DFT results

scalar-relativistic CCSD(T) gives an isolated neutral Ga–Ir atom pair (lowest-energy state found, with respect to the isolated atoms) (remark: not checked against measurements; lacks spin-orbit coupling, which matters here) an interaction energy ΔE$_{int}$ at 1.6 Å of 8.274 eV, an interaction energy ΔE$_{int}$ at 1.8 Å of 0.760 eV and an interaction energy ΔE$_{int}$ at 2 Å of -2.107 eV.